Calculated properties

Within DFT (PBEsol), intermetallic HfV4 (C2/m, monoclinic) is found to have a mean V-site bond distance (CN = 14) of 2.837 angstrom.